With r2SCAN+rVV10, we obtain for 1T-SiTe2 in P-3m1 (+1.2% biaxial strain in the (0001) plane) a density of states within about 0.2 eV of the Fermi level of 0.423 states/eV per atom, a mean Fermi velocity of 4.640 10⁵ m/s, an energy relative to the unstrained cell of 3.363 meV/atom and a mean in-plane stress, positive in tension of 1.530 GPa.
With DFT-r2SCAN, we obtain for RuCuAl2 in Cmmm a density of states within about 0.2 eV of the Fermi level of 0.355 states/eV per atom.
Calculations on hexagonal PtSn with WC yield a density of states within about 0.2 eV of the Fermi level of 0.377 states/eV per atom and a mean Fermi velocity of 9.458 10⁵ m/s.
With DFT (LDA), we obtain for Ti2VSi2 in P4/mbm a density of states within about 0.2 eV of the Fermi level of 0.535 states/eV per atom.
Calculations on Hf2PtSSe5 in P3m1 (at 4 GPa) with r2SCAN+rVV10 yield a density of states within about 0.2 eV of the Fermi level of 0.059 states/eV per atom.
Calculations on Zr3Ru in Immm with DFT-PBEsol yield a density of states within about 0.2 eV of the Fermi level of 0.976 states/eV per atom and a mean Fermi velocity of 3.537 10⁵ m/s.
With LDA (VWN), we obtain for MAX-phase Mo2GaC (+2% biaxial strain in the (0001) plane) a density of states within about 0.2 eV of the Fermi level of 0.584 states/eV per atom.
Calculations on Zr2VAl3 in R-3m (-2.4% uniaxial strain along [0001]) with MS2 yield a density of states within about 0.2 eV of the Fermi level of 0.771 states/eV per atom, a spin polarisation near the Fermi level of -9.05 % and a largest spin moment on one atom of 1.027 μB.
Calculations on La3As2S in P-3m1 with revTPSS yield a density of states within about 0.2 eV of the Fermi level of 0.317 states/eV per atom.
With HSE03, we obtain for β1-Ni3Si (+2% uniaxial strain along [110]) a density of states within about 0.2 eV of the Fermi level of 0.384 states/eV per atom, a mean Fermi velocity of 1.969 10⁵ m/s, an energy relative to the unstrained cell of 3.486 meV/atom and a uniaxial stress, positive in tension of 5.259 GPa.
Calculations on SrAg5Cd in I-4m2 with SCAN yield a density of states within about 0.2 eV of the Fermi level of 0.384 states/eV per atom.
Calculations on PtIn2 in Fm-3m (+4.5% shear strain between [110] and [001]) with DFT-PBEsol yield a density of states within about 0.2 eV of the Fermi level of 0.380 states/eV per atom, a mean Fermi velocity of 11.23 10⁵ m/s, an energy relative to the unstrained cell of 3.996 meV/atom and a shear stress of 1.398 GPa.